Formula & Space group & Case & Method & Remark & Result & experiment \\
\hline
Sr2Ru4Ge2AsP & Amm2 & +1% biaxial strain in the (100) plane & AM05 & - & density of states within about 0.2 eV of the Fermi level 0.448 states/eV per atom; energy relative to the unstrained cell 2.183 meV/atom; mean in-plane stress, positive in tension 1.944 GPa & - \\
TiGeAs & I4mm, No. 107 & - & r2SCAN meta-GGA & - & density of states within about 0.2 eV of the Fermi level 0.344 states/eV per atom; mean Fermi velocity 6.295 10⁵ m/s & - \\
FeAu$_2$Rh & I$\bar{4}$m2, No. 119 & P = 4 GPa & vdW-DF2 & - & density of states within about 0.2 eV of the Fermi level 0.638 states/eV per atom; mean Fermi velocity 3.788 10⁵ m/s; spin polarisation near the Fermi level -46.85 %; largest spin moment on one atom 3.216 μB & - \\
Ta3Mg & P4/mmm & - & HISS & - & density of states within about 0.2 eV of the Fermi level 0.574 states/eV per atom; mean Fermi velocity 4.666 10⁵ m/s & - \\
PtPdTe3S & P3m1 & - & rVV10 & - & density of states within about 0.2 eV of the Fermi level 0.512 states/eV per atom; shear modulus (Hill average) 25.30 GPa; Young's modulus (Hill average) 66.20 GPa; elastic constant C11 123.8 GPa; elastic constant C12 48.77 GPa; elastic constant C13 37.81 GPa & - \\
La$_3$As$_2$Te & Immm, No. 71 & - & HSE06 hybrid DFT & - & density of states within about 0.2 eV of the Fermi level 0.268 states/eV per atom; shear modulus (Hill average) 40.03 GPa; Young's modulus (Hill average) 100.1 GPa; Poisson's ratio (Hill average) 0.250; longitudinal speed of sound in a polycrystal 4.389 km/s; transverse speed of sound in a polycrystal 2.534 km/s & - \\
TaIr$_2$Ga & P4/mmm, No. 123 & - & HSE06 hybrid DFT & - & density of states within about 0.2 eV of the Fermi level 0.316 states/eV per atom; mean Fermi velocity 8.861 10⁵ m/s & - \\
Co$_7$Al & Fm$\bar{3}$m, No. 225 & uniaxial [001] strain of +1.5%, laterally clamped & DFT (PBEsol) & - & density of states within about 0.2 eV of the Fermi level 1.329 states/eV per atom; spin polarisation near the Fermi level -64.74 %; largest spin moment on one atom 1.527 μB; energy relative to the unstrained cell 2.070 meV/atom; uniaxial stress, positive in tension 3.940 GPa & - \\
Zr$_2$Zn & I4/mmm, No. 139 & - & HSE06 hybrid DFT & - & density of states within about 0.2 eV of the Fermi level 0.656 states/eV per atom; mean Fermi velocity 4.274 10⁵ m/s & - \\
YHf$_2$N$_3$ & P$\bar{3}$m1, No. 164 & +2% [0001] uniaxial strain & HSE06 hybrid DFT & - & density of states within about 0.2 eV of the Fermi level 0.215 states/eV per atom; energy relative to the unstrained cell 6.226 meV/atom; uniaxial stress, positive in tension 8.084 GPa & - \\
Mo$_2$RuNi & I4/mmm, No. 139 & - & HSE06 hybrid DFT & - & density of states within about 0.2 eV of the Fermi level 0.401 states/eV per atom; mean Fermi velocity 8.361 10⁵ m/s; energy relative to the P4/mmm structure 11.60 meV/atom & - \\
A15 niobium-germanium & - & +1.5% [001] uniaxial strain & OFR2 & - & density of states within about 0.2 eV of the Fermi level 1.253 states/eV per atom; uniaxial stress, positive in tension 1.911 GPa & - \\
Zr$_5$Si & Cmmm, No. 65 & same cell size and shape as Ta$_5$Si & BEEF-vdW & - & density of states within about 0.2 eV of the Fermi level 1.222 states/eV per atom & - \\
EuAgSeF & P4/nmm & +1% uniaxial strain along [110] & r2SCAN+SOC & - & density of states within about 0.2 eV of the Fermi level 1.315 states/eV per atom; largest spin moment on one atom 6.514 μB; largest orbital moment on one atom, in size 0.176 μB & - \\
Hf3ZrN4 & Cmmm & - & DFT (PBEsol) & - & density of states within about 0.2 eV of the Fermi level 0.314 states/eV per atom; shear modulus (Hill average) 166.2 GPa; Young's modulus (Hill average) 416.2 GPa; Poisson's ratio (Hill average) 0.252; longitudinal speed of sound in a polycrystal 6.381 km/s; transverse speed of sound in a polycrystal 3.673 km/s & - \\
rhombohedral vanadium sesquioxide & - & (10$\bar{1}$0) in-plane biaxial strain of -3%, no out-of-plane cell relaxation & r2SCAN meta-GGA & - & density of states within about 0.2 eV of the Fermi level 0.428 states/eV per atom; spin polarisation near the Fermi level 99.93 %; largest spin moment on one atom 1.614 μB & unstrained V2O3 (R-3c): ordered moment 1.2 μB (for V) \\
PdNiGe & P4/nmm, No. 129 & - & HISS & - & density of states within about 0.2 eV of the Fermi level 0.114 states/eV per atom & - \\
NiCuIn4 & P4/mmm & at 6 GPa & HSE06 hybrid DFT & - & density of states within about 0.2 eV of the Fermi level 0.277 states/eV per atom & - \\
BaPdAs & P$\bar{6}$m2, No. 187 & - & rSCAN & - & density of states within about 0.2 eV of the Fermi level 0.558 states/eV per atom; mean Fermi velocity 4.953 10⁵ m/s & - \\
Sc$_2$Ni$_2$Si & Immm, No. 71 & - & HSE06 hybrid DFT & - & density of states within about 0.2 eV of the Fermi level 0.458 states/eV per atom & - \\
TiCoAgCu & P4mm, No. 99 & P = 8 GPa & OFR2 & - & density of states within about 0.2 eV of the Fermi level 0.894 states/eV per atom; mean Fermi velocity 2.109 10⁵ m/s & - \\
TaV$_3$ & Fm$\bar{3}$m, No. 225 & - & r2SCAN meta-GGA & - & density of states within about 0.2 eV of the Fermi level 1.679 states/eV per atom; mean Fermi velocity 3.884 10⁵ m/s; Drude plasma energy (mean over directions) 7.600 eV; resistivity times mean free path, ρλ (mean over directions) 3.922 10⁻¹⁶ Ω m² & - \\
CaRhCoP$_2$ & I$\bar{4}$m2, No. 119 & under +4.5% shear between [110] and [001] & DFT (PBEsol) & - & density of states within about 0.2 eV of the Fermi level 0.628 states/eV per atom; spin polarisation near the Fermi level 12.45 %; largest spin moment on one atom 0.445 μB; energy relative to the unstrained cell 8.224 meV/atom; shear stress 4.047 GPa & - \\
HfMo$_2$NbN$_4$ & Pmm2, No. 25 & - & OFR2 & doubtful: the average over energy may be far from the value at the Fermi level itself, and can even change the other way & density of states within about 0.2 eV of the Fermi level 0.305 states/eV per atom & - \\